First-principles data

| crystal | space group | case | method | calculated energy band gap [eV] |
|---|---|---|---|---|
| TiNbN2 | I4_1/amd | - | HSEsol | 0.00 |
| SrAlGaGe2O8 | P3 | - | LC-ωPBE | 10.99 |
| TaSn3S5Se3 | Pm | on the lattice of VSn3S5Se3 | hybrid DFT (HSE06) | 0.00 |
| ZrZnGa | C2/m | - | hybrid DFT (HSE06) | 0.00 |
| Pt2Si2SO5 | Cm | - | rVV10 | 0.60 |
| Tl5Cl2Br3 | C2/m | - | BEEF-vdW | 2.70 |
| Sr2TiNbO6 | I4/m | - | DFT (LDA) | 0.00 |
| Zr6CN5 | P-3m1 | on the lattice of Ti6CN5 | vdW-DF-cx | 0.00 |
| Zn3PI3 | Pm | -2.4% uniaxial strain along [100] | DFT (LDA) | 1.78 |
| SrYPtGa | Amm2 | - | DFT (PBEsol) | 0.00 |
| ZrNb2Te6 | P-31m | on the lattice of ZrTi2Te6 | HISS | 0.00 |
| PdSi2 | I4/mcm | - | hybrid DFT (HSE06) | 0.00 |